Computed values

| Compound | Symmetry | Case | Theory | Remark | Result |
|---|---|---|---|---|---|
| AgC2S2O6F6 | P-1 | - | rVV10 | - | formation energy per atom -1.29 eV/atom |
| CuAg2 | Fmmm | - | hybrid DFT (HSE06) | - | theoretical band gap 0.00 eV |
| ZrHfGe | P4/nmm | - | PET-OMAD-S (machine-learned potential) | - | atomic volume 19.3 A^3/atom |
| Ir2CuZn | P4mm | - | vdW-DF2 | - | wavenumber of the lowest-lying optical phonon at the Brillouin zone centre (negative if imaginary) 81.19 1/cm |
| TlNb₂ | I4/mmm | - | SevenNet-0 (machine-learned potential) | - | wavenumber of the lowest-lying optical phonon at the Brillouin zone centre (negative if imaginary) 98.66 1/cm |
| NbMo4Si | Amm2 | +1% uniaxial strain along [001] | DFT (PBEsol) | - | density of states within about 0.2 eV of the Fermi energy 0.811 states/eV per atom; E(ε) − E(0) 1.010 meV per atom; σ (uniaxial, tension positive) 2.193 GPa |
| MoSbAs | C2/m | - | DFT (PBEsol) | - | Debye temperature from elastic constants 343.3 K |
| Cd4Zn4S7Se | P3m1 | - | hybrid DFT (HSE06) | - | theoretical minimum vertical band gap 1.772 eV |
| Y₃C | Immm | - | hybrid DFT (HSE06) | - | wavenumber of the lowest-lying optical phonon at the Brillouin zone centre (negative if imaginary) 121.9 1/cm |
| Zn₂SnPbTe₄ | I4̄ | - | PET-OMAD-S (machine-learned potential) | doubtful: the cell is unstable against strain in DFT | single-crystal elastic constant C11 53.88 GPa; single-crystal elastic constant C12 41.14 GPa; single-crystal elastic constant C13 28.93 GPa; single-crystal elastic constant C33 20.27 GPa; single-crystal elastic constant C44 5.52 GPa |
| Na2HgTe | Fm-3m | - | rMS-RPBEl | - | atomic volume 29.4 A^3/atom |
| ordered Mg₀.₅Zn₀.₅S | I4̄2d | - | DD-r²SCANH | - | theoretical minimum vertical band gap 4.792 eV |
| RuCuSn | P4/nmm | - | DFT (r2SCAN) | - | density of states within about 0.2 eV of the Fermi energy 0.709 states/eV per atom |
| In₂Rh | Fm3̄m | - | rSCAN | - | atomic volume 21.1 A^3/atom |
| CdCa₂SeO₆ | R3̄ | - | DFT (PBEsol) | - | theoretical minimum vertical band gap 1.899 eV |
| Sn₂Zn₂As₃Sb | C2 | biaxially strained by -2.4% in the (001) plane | PET-MAD-S 1.6 (machine-learned potential) | - | atomic volume 26.0 A^3/atom |